formula, space group, method, SR exact-exchange weight from optimal tuning [%], mean-square spread of the Wannier orbital chosen for optimal tuning [Å²]
Hg3Ge3Si5O17, #1, an optimally tuned hybrid (PBE-based), 47.0, 2.63
In3ICl2, #12, an optimally tuned hybrid (PBE-based), 34.7, 3.01
Na3TcO2N2, #42, an optimally tuned hybrid (PBE-based), 25.1, 3.67
sillenite Bi12TiO20, -, an optimally tuned hybrid (PBE-based), 18.5, 1.56
Li4HgP2, #166, an optimally tuned hybrid (PBE-based), 28.3, 3.25
CsInSBr2, #62, an optimally tuned hybrid (PBE-based), 29.6, 2.12
K2HfAs2O6, #166, an optimally tuned hybrid (PBE-based), 26.1, 1.08
Mg5CdTe2O12, #1, an optimally tuned hybrid (PBE-based), 29.1, 0.88
alpha-LiGaO2, #166, an optimally tuned hybrid (PBE-based), 27.2, 1.05
LiPbF3, #161, an optimally tuned hybrid (PBE-based), 38.2, 1.80
SnB2O3F2, #157, an optimally tuned hybrid (PBE-based), 48.8, 1.71
ordered As2Te1.5S1.5, #4, an optimally tuned hybrid (PBE-based), 24.9, 3.75
YAlGeO5, #55, an optimally tuned hybrid (PBE-based), 31.5, 1.26
RbGeBr3, #160, an optimally tuned hybrid (PBE-based), 42.4, 1.78
KScSe2, #166, an optimally tuned hybrid (PBE-based), 34.4, 2.47
KAgTe, #129, an optimally tuned hybrid (PBE-based), 34.7, 2.99
TlCuPdSe5, #11, an optimally tuned hybrid (PBE-based), 20.1, 3.39
defect chalcopyrite HgAl2S4, -, an optimally tuned hybrid (PBE-based), 33.1, 1.90
LuCl3, P63/mmc, an optimally tuned hybrid (PBE-based), 43.8, 1.38
cubic BaSnO3, #221, an optimally tuned hybrid (PBE-based), 24.9, 1.00
CdBeTe2, I-42d, an optimally tuned hybrid (PBE-based), 34.9, 3.55
CaCuTeF, #129, an optimally tuned hybrid (PBE-based), 31.1, 3.13
TlGe2IBr4, #140, an optimally tuned hybrid (PBE-based), 36.0, 4.30
K2Ta2WO9, #156, an optimally tuned hybrid (PBE-based), 22.9, 1.18